## Sb3NS3 (space group P63/m)
r2SCAN+rVV10 results
Bader partial charge averaged over Sb sites: 1.43 e
Bader partial charge averaged over N sites: -1.54 e
Bader partial charge averaged over S sites: -0.91 e

## Co2 Cs1 Se2 (space group I4/mmm)
r²SCAN results
Bader partial charge averaged over Cs sites: 0.77 e
Bader partial charge averaged over Co sites: 0.56 e
Bader partial charge averaged over Se sites: -0.94 e

## Al1 Li2 Rh1 (space group F-43m)
r²SCAN results
Bader partial charge averaged over Li sites: 0.83 e
Bader partial charge averaged over Rh sites: -2.79 e
Bader partial charge averaged over Al sites: 1.12 e

## Ag1 Br5 Li4 (space group P3m1)
r2SCAN+rVV10 results
Bader partial charge averaged over Li sites: 0.90 e
Bader partial charge averaged over Ag sites: 0.48 e
Bader partial charge averaged over Br sites: -0.81 e

## Cu1 Ge3 La2 (space group P-6m2)
r²SCAN results
Bader partial charge averaged over La sites: 1.51 e
Bader partial charge averaged over Cu sites: -0.48 e
Bader partial charge averaged over Ge sites: -0.85 e

## Mg2 Mn3 S8 Ti1 (space group C2/m)
r²SCAN results
Bader partial charge averaged over Mg sites: 1.68 e
Bader partial charge averaged over Mn sites: 1.35 e
Bader partial charge averaged over Ti sites: 1.90 e
Bader partial charge averaged over S sites: -1.16 e

## Gd3 O7 Ta1 (space group P-1)
r²SCAN results
Bader partial charge averaged over Gd sites: 2.17 e
Bader partial charge averaged over Ta sites: 3.04 e
Bader partial charge averaged over O sites: -1.36 e

## dizirconium silicide (space group I4/mcm)
r²SCAN results
Bader partial charge averaged over Zr sites: 0.83 e
Bader partial charge averaged over Si sites: -1.66 e

## Au1 Ba8 Rh2 (space group C2/m)
r2SCAN+rVV10 results
Bader partial charge averaged over Ba sites: 0.65 e
Bader partial charge averaged over Rh sites: -1.83 e
Bader partial charge averaged over Au sites: -1.59 e

## Pd8 Si1 (space group I4/mmm)
r²SCAN results
Bader partial charge averaged over Pd sites: -0.09 e
Bader partial charge averaged over Si sites: 0.68 e

## Cd3Ga2Cl8 (space group C2/m)
r2SCAN+rVV10 results
Bader partial charge averaged over Cd sites: 1.22 e
Bader partial charge averaged over Ga sites: 0.76 e
Bader partial charge averaged over Cl sites: -0.65 e

## Ga1 La1 Pt4 (space group Cmmm)
r²SCAN results
Bader partial charge averaged over La sites: 1.74 e
Bader partial charge averaged over Pt sites: -0.62 e
Bader partial charge averaged over Ga sites: 0.72 e

## aluminium oxychloride (space group Pca2_1)
r2SCAN+rVV10 results
Bader partial charge averaged over Al sites: 2.54 e
Bader partial charge averaged over O sites: -1.73 e
Bader partial charge averaged over Cl sites: -0.81 e

## Ni4 P16 W1 (space group C2/c)
r²SCAN results
Bader partial charge averaged over W sites: 1.12 e
Bader partial charge averaged over Ni sites: 0.22 e
Bader partial charge averaged over P sites: -0.13 e

## C1 Te1 Ti6 (space group R-3m)
r²SCAN results
Bader partial charge averaged over Ti sites: 0.66 e
Bader partial charge averaged over C sites: -2.39 e
Bader partial charge averaged over Te sites: -1.55 e

## C18H20CuN6O10 (space group P-1)
r2SCAN+rVV10 results
Bader partial charge averaged over Cu sites: 1.21 e
Bader partial charge averaged over C sites: 0.89 e
Bader partial charge averaged over O sites: -1.23 e
Bader partial charge averaged over N sites: -1.28 e
Bader partial charge averaged over H sites: 0.14 e

## Hf2AlGe (space group P21/m)
r²SCAN results
Bader partial charge averaged over Hf sites: 1.21 e
Bader partial charge averaged over Al sites: -0.22 e
Bader partial charge averaged over Ge sites: -2.21 e

## Au1 Ba1 H2 (space group P2_1/c)
r²SCAN results
Bader partial charge averaged over Ba sites: 1.45 e
Bader partial charge averaged over Au sites: -0.46 e
Bader partial charge averaged over H sites: -0.50 e

## Cu2 Pt5 Rh1 (space group Pbam)
r²SCAN results
Bader partial charge averaged over Rh sites: 0.12 e
Bader partial charge averaged over Pt sites: -0.22 e
Bader partial charge averaged over Cu sites: 0.48 e

## La8 P1 S3 Se4 (space group R-3m)
r2SCAN+rVV10 results
Bader partial charge averaged over La sites: 1.57 e
Bader partial charge averaged over P sites: -1.94 e
Bader partial charge averaged over Se sites: -1.46 e
Bader partial charge averaged over S sites: -1.60 e

## CsCl-type PdAl
r²SCAN results
Bader partial charge averaged over Pd sites: -1.81 e
Bader partial charge averaged over Al sites: 1.81 e

## In2 Pt2 Sr1 (space group P2_1/m)
r²SCAN results
Bader partial charge averaged over Sr sites: 1.46 e
Bader partial charge averaged over Pt sites: -1.25 e
Bader partial charge averaged over In sites: 0.52 e

## F7 Pa1 Tl2 (space group C2/c)
r²SCAN results
Bader partial charge averaged over Tl sites: 0.92 e
Bader partial charge averaged over Pa sites: 3.31 e
Bader partial charge averaged over F sites: -0.74 e

## Co1 Hf3 Rh2 (space group P4/mmm)
r²SCAN results
Bader partial charge averaged over Hf sites: 1.52 e
Bader partial charge averaged over Co sites: -1.27 e
Bader partial charge averaged over Rh sites: -1.65 e